DFT results

r2SCAN+U gives tetragonal gold tungsten oxide Au4WO5 (I4, No. 79) a volume of 15 Å³/atom.
r2SCAN+rVV10 predicts that hexagonal Ba5Bi3 intermetallic (P63/mcm, No. 193) has a volume of 44 Å³/atom.
r2SCAN+U predicts that LaTiSbO6 (P312) has a volume of 14 Å³/atom.
r2SCAN gives Sc3N2S (P63/mmc) a volume of 13 Å³/atom.